Computed values

Crystal	System	Method	Remark	Result
Mg3Sb2(0001)/AlAs(110) heterojunction	-	r2SCAN+rVV10 with HSE06 band edges	-	valence offset (film less substrate) 0.63 eV; conduction offset (film less substrate) -0.83 eV
SrMoO4(112)/Rb2PtS2(001) heterojunction	-	r2SCAN+rVV10 with HSE06 band edges	-	valence offset (film less substrate) -4.38 eV; conduction offset (film less substrate) -1.61 eV
MoxW1−xTe2 (x = 0.75)/MoSTe vdW heterojunction	-	r2SCAN+rVV10	-	binding energy 17.45 meV/Å²; spacing 3.94 Å; interface dipole 0.046 eV
GeO2 on Ge(001) with Ga incorporated on Ge sites at the interface	1.55×10¹⁴ cm⁻²	r²SCAN	an idealized interface; this method failed its lab check	segregation energy (from the interior of Ge) -0.26 eV
LaGa2 on Ge(111)	-	r2SCAN with HSE06 band edges	this method failed its lab check	electron barrier 0.36 eV; hole barrier 0.29 eV
In0.3125Al0.0625Ga0.625Sb/In0.75Ga0.25As0.5Sb0.5 heterostructure, pseudomorphic on In0.5Al0.5Sb(001)	-	HSE06+SOC	a layer has next to no gap	electron barrier from the first layer into the second -0.437 eV; hole barrier from the first layer into the second 0.184 eV; calculated first layer's gap 0.184 eV; calculated second layer's gap -0.070 eV
CaF2(111) contacted by YCu5(0001)	-	r2SCAN+rVV10 with HSE06 band edges	this method failed a lab check: a barrier's change between two metals on one substrate	electron barrier 3.45 eV; hole barrier 6.04 eV
P63/mmc Ru(0001) on P42/mnm Bi2MgO6(101)	-	r2SCAN+rVV10 with HSE06 band edges	this method failed a lab check: a barrier's change between two metals on one substrate	electron barrier -0.60 eV; hole barrier 1.66 eV
Pt3Sn/ZnO(0001) Schottky contact	-	r²SCAN	-	interface energy 1.10 J/m²
P2/c YTaO4(010) on Pnma BaCu2S2(100)	-	r2SCAN+rVV10	-	work of separation 0.74 J/m²; shortest distance across 1.94 Å; interface dipole -0.52 eV
PtSeS on WTeSe	-	r2SCAN+rVV10 with HSE06 band edges	this method failed a lab check: barrier for holes	hole barrier from the lower sheet into the upper 1.238 eV
Yb3Ge5/CdZnTe2(001) Schottky contact	-	r2SCAN with HSE06 band edges	this method failed a lab check: a barrier's change between two contacts on one III–V crystal; this method failed a lab check: a barrier's change between two nitrides or other such compounds on Si or Ge	electron barrier 0.39 eV; hole barrier 1.08 eV